## hydroxylated (101) surface of α-cristobalite SiO2, 4.9 OH nm⁻², all single silanols, reaction O-Ni(acac)* + N2H4 → O-Ni(NHNH2)* + Hacac (co-reactant's ligand exchange; following O-H* + Ni(acac)2 → O-Ni(acac)* + Hacac; the grafted Ni is bonded to one O and one OH of the surface), 1.63 nm² surface cell
r2SCAN+rVV10 results
remark: not checked against measurements
adsorption energy before reaction (negative if bound): -1.34 eV
reaction energy (from the separated reactants to the separated products): 1.29 eV
reaction energy (from the separated reactants to the separated products, at the best site found): 1.00 eV
reaction energy (from the separated reactants to the adsorbed products, before desorption): -0.08 eV
desorption energy of the gaseous product: 1.37 eV